DFT results

Crystal; Symmetry; Theory; Remark; net magnetization [Bohr magnetons per atom]
tetragonal MgNiPtS₄Zn; P4/nmm; r2SCAN+rVV10; the magnetic order is undecided; 0.1